First-principles data

CaMgAuIn, (110) film, about 12 Å thick (on the ordered crystal's own axes), with Cd for the outermost In by HSE12s (remark: doubtful) → DOS near E_F (about ±0.2 eV) 0.509 states/eV per atom
lanthanum aluminum germanide (LaAlGe), film, in (110) orientation,, about 8 Å thick, with Ga for the outermost Al by DFT-PBEsol → DOS near E_F (about ±0.2 eV) 0.471 states/eV per atom
Sc6SiSe3S2 in C2/m, (010) surface, 16.8 Å film by r2SCAN+SOC → DOS near E_F (about ±0.2 eV) 0.520 states/eV per atom
D024 TiNi3, (0001) facet, 18.5 Å film by DFT (LDA) → DOS near E_F (about ±0.2 eV) 0.407 states/eV per atom
trigonal CoNiCu6 in P3m1, (11-20) facet, 6.2 Å film by DFT-PBEsol → DOS near E_F (about ±0.2 eV) 0.687 states/eV per atom, spin polarisation near the Fermi level -47.30 %, largest atomic spin magnetic moment 1.834 μB
trigonal Mg2Ti4CN in P-3m1, (11-20) facet, 7.6 Å film by DFT-PBEsol → DOS near E_F (about ±0.2 eV) 0.939 states/eV per atom
tetragonal V4W3Mn in P4/mmm, (1 1 0) facet, 6.4 Å film by r2SCAN+rVV10 → DOS near E_F (about ±0.2 eV) 1.078 states/eV per atom
tetragonal Mg2Pd3Zn in P4/mmm by DFT-PBEsol → DOS near E_F (about ±0.2 eV) 0.262 states/eV per atom
orthorhombic Sr3Pd2As3 in Cmcm, (0 1 0) facet, 11.2 Å film by DFT (r2SCAN) → DOS near E_F (about ±0.2 eV) 0.509 states/eV per atom
MgZr2Pt, film, in (110) orientation,, about 12 Å thick by v2-sregTM → DOS near E_F (about ±0.2 eV) 0.708 states/eV per atom
Pt in Fm-3m by DFT (r2SCAN) → DOS near E_F (about ±0.2 eV) 1.753 states/eV per atom, average Fermi velocity 4.301 10⁵ m/s
tetragonal Sc3Pt2In in P4/mmm by SG4 → DOS near E_F (about ±0.2 eV) 0.697 states/eV per atom